Calculated properties

Task: estimate the r²SCAN+rVV10 result for TiO2 (anatase) ((100) film at 0% biaxial strain, space group I41/amd) (remark: not checked against measurements).
Answer: strain energy relative to the stress-free cell 0.0 meV per formula unit and mean in-plane stress (positive if tensile) 0.0 GPa

Q: What does DFT-PBEsol give for Al-doped rutile TiO2 with 2 Al replacing Ti and 1 O vacancy per 8 formula units (lowest arrangement found, (110) film at 0% biaxial strain, space group Cm) (remark: not checked against measurements)?
A: The strain energy relative to the stress-free cell is 0.0 meV per formula unit and the mean in-plane stress (positive if tensile) is 0.0 GPa.

Task: estimate the r²SCAN+rVV10 result for rock-salt MgO ((111) film at -1% biaxial strain, space group R-3m) (remark: not checked against measurements).
Answer: strain energy relative to the stress-free cell 5.1 meV per formula unit and mean in-plane stress (positive if tensile) -4.5 GPa